| formula | system | functional | remark | binding energy (positive if bound) relative to 2 separate atoms of interstitial H 3.2 Å into the amorphous SiO2 (Fermi level at the VBM of monoclinic HfO2) [eV] |
|---|---|---|---|---|
| complex of one oxygen vacancy and 2 hydrogen atoms near the m-HfO2(001)/a-SiO2 interface | within non-crystalline SiO2, 6.2 Å from interface no. 1 | r2SCAN | one site in one model; includes a wider rearrangement of the stack; the passivant doesn't stay bonded at the defect; an unsure charge correction; not checked against measurements | 0.88 |